double perovskite Sr2CoOsO6 (I4/m): theory against experiment

Lattice constant a
- experiment: 5.548 Å (double perovskite)
- calculated, r²SCAN: 5.496 Å
- calculated, GGA-PBEsol: 5.475 Å

Lattice constant c
- experiment: 7.956 Å (double perovskite)
- calculated, r²SCAN: 8.021 Å
- calculated, GGA-PBEsol: 7.896 Å